Calculations on the reaction As-As + H2O → As-OH + H-As of one molecule with one As-As bond in vitreous As₂Se₃ (at one 2.48 Å bond picked as typical, with the attacked As bonded to 2 Se and 1 As, and the leaving As to 2 Se and 1 As at angles of 87° and 88° to the bond) with r²SCAN on r²SCAN+rVV10 geometries (remark: the same calculation in r2SCAN+rVV10 missed its lab check on reaction energies; a learned potential made the glass) yield a reaction energy relative to the gas-phase molecule and the pristine glass (negative = exothermic) of 1.10 eV.